First-principles data

With r²SCAN0, we obtain for Cs2PbF6 (P-3m1) a high-frequency dielectric constant of 2.22, a wavenumber of the lowest optical phonon at the Γ point of 57 1/cm and a maximum zone-center phonon frequency with LO-TO splitting of 539 1/cm.

With HSE06 with spin-orbit coupling where it matters, at 300 K, we obtain for orthorhombic ZnGeN2 (Pna21) a conduction-band DOS effective mass from HSE06 of 0.22 m0.

Calculations on tetragonal V4MnZnK4O14 (P-4) with r²SCAN+U yield a modulus of rigidity (G) of 18 GPa and an elastic modulus of 47 GPa.

Calculations on orthorhombic CuBiTe2 (Pnma) with HSE06+D3 yield a total magnetic moment per atom of 0.0 μB/atom.

With r2SCAN, we obtain for the alpha-SeO2 (401) surface (remark: perhaps lowered by a distortion) a surface energy γ of 0.3 J/m².

With r2SCAN, we obtain for Sc2Mg12N3 (R-3m) a volume per atom of 19 Å³ per atom.

Calculations on the (101) surface of CdZnSn2As4 (I-4) with r²SCAN+rVV10 yield a surface energy γ of 0.9 J/m².

Calculations on tetragonal In8Ag2Rh7 (I4/mmm) with r2SCAN yield a total magnetic moment per atom of 0.0 μB/atom.